First-principles data

rock-salt AlN by DFT (LDA) => energy relative to wurtzite 83.71 meV atom⁻¹